We ran r²SCAN on V2MgO5 (Cmcm) (9 GPa) and found that its longest Mg bond length in the first coordination shell is 2.183 Å and its ΔV/V is -6.917 %. When MgB4 (Pnma) (+1.2% (001) biaxial strain) is calculated with HSE06, the longest Mg bond length in the first coordination shell is 2.468 Å and the strain perpendicular to the (001) plane is -0.853 %. When Mg2PbSe2Te (Immm) (ε_[001] = +2.25%, uniaxial) is calculated with HSE06, the longest Mg bond length in the first coordination shell is 3.049 Å and the average transverse strain is -0.547 %. When Bi2MgBa2 (Cmc21) is calculated with r²SCAN, the longest Mg bond length in the first coordination shell is 3.161 Å.